TiHfN2 in P4/mmm, tetragonal / DFT (PBEsol) / Debye temperature (elastic): 643.1 K
Hf4C3N in Pm-3m, cubic / PET-MAD-S 1.6 (machine-learned potential) / Debye temperature (elastic): 526.6 K
Sc2Sn2Te5 in Cm, monoclinic / PET-MAD-S 1.6 (machine-learned potential) / Debye temperature (elastic): 212.2 K
AlWN2 in P3m1, trigonal / DFT (PBEsol) / Debye temperature (elastic): 506.3 K
ZnVZr in Imma, orthorhombic / PET-OMat-S (machine-learned potential) / Debye temperature (elastic): 375.9 K
CsSrI2Cl in Pm / PET-OMat-S+D3(BJ) (machine-learned potential) / Debye temperature (elastic): 114.8 K
SnAl2CaO6 in R-3, rhombohedral / DFT (PBEsol) / Debye temperature (elastic): 580.0 K
ZrGe2Si3N8 in R-3m / PET-OMat-S (machine-learned potential) / Debye temperature (elastic): 855.7 K
L10 PtPd in P4/mmm, tetragonal / PET-OMAD-S (machine-learned potential) / Debye temperature (elastic): 249.1 K
Hf2CN in P4/mmm, tetragonal / CHGNet 0.3.0 (machine-learned potential) / Debye temperature (elastic): 351.1 K
Ti2PbSrO6 in Fm-3m, cubic / DFT (PBE) / Debye temperature (elastic): 556.3 K
AuAgK2O4 in P-1, triclinic / DFT (PBEsol) / Debye temperature (elastic): 274.9 K